First-principles data

At the GFN1-xTB (tight binding) level, GeC (space group P-6m2) (-1% biaxial strain in the (0001) plane) shows a calculated bandgap of 1.56 eV.

At the r²SCAN level, MgZn2Cd3Se3Te3 (space group Cm) shows a mean Mg–neighbor distance (4 nearest neighbors) of 2.705 Å and a mean Zn–neighbor distance (4 nearest neighbors) of 2.582 Å.